Simulation summary

Calculations on a surface Al atom (bonded to F and 3 O; 1.6 Å below the adsorbate-free surface's top heavy atom) beside intact adsorbed AlMe3 on F-terminated amorphous Al$_2$O$_3$ (7.2 F nm⁻²) (at a coverage of 0.90/nm²) with r2SCAN ΔSCF on r2SCAN+rVV10 geometries (remark: its lab check passed, but had no case like this; one small patch, and a learned potential made the glass; the surface is metastable, as it has a lower form; partly dissociated, with a bond stretched by over 18%; at best metastable, as a reacted form is lower; a bond of the surface opens) yield a core-level Al 2p3/2 binding-energy shift (relative to the substrate's own line) of -0.06 eV, an initial-state part of the Al 2p3/2 shift (relative to the substrate's own line) of -0.46 eV and a final-state (screening) part of the Al 2p3/2 shift (relative to the substrate's own line) of 0.40 eV.
With RPBE ΔSCF on r2SCAN+rVV10 geometries, we obtain for a surface Al atom (bonded to 6 Ni and 4 Al, and to I of the adsorbate; 0.1 Å below the adsorbate-free surface's top heavy atom) beside reacted HI (split into I (on Al and Ni) and H (on Ni)) on clean (110)-oriented NiAl surface (at a coverage of 1.08/nm²) (remark: its lab check passed, but had no case like this; other products may be lower) a core-level Al 2p3/2 binding-energy shift (relative to the substrate's own line) of 0.54 eV.
With RPBE ΔSCF on r2SCAN+rVV10 geometries, we obtain for a surface Al atom (bonded to 6 Ru and Al, and to F of the adsorbate; 0.2 Å above the adsorbate-free surface's top heavy atom; one of 2 alike) beside intact adsorbed WF6 on clean (110)-oriented RuAl surface (at a coverage of 1.00/nm²) (remark: its lab check passed, but had no case like this; partly dissociated, with a bond stretched by over 18%; at best metastable, as a reacted form is lower) a core-level Al 2p3/2 binding-energy shift (relative to the substrate's own line) of 0.77 eV.
With r2SCAN ΔSCF on r2SCAN+rVV10 geometries, we obtain for a surface Al atom (bonded to 3 N, and to Cl of the adsorbate; 1.7 Å below the adsorbate-free surface's top heavy atom) beside reacted AlCl3 (split into AlCl2 (on Al and F) and Cl (on Al)) on AlN(0001) with 0.75 F per top-layer Al atom (at a coverage of 1.00/nm²) (remark: its lab check passed, but had no case like this; the slab has an unscreened polarization field; the slab's own field lowers the top's lines by roughly 0.55 eV against the substrate's; other products may be lower) a core-level Al 2p3/2 binding-energy shift (relative to the substrate's own line) of -0.13 eV and an initial-state part of the Al 2p3/2 shift (relative to the substrate's own line) of -0.27 eV.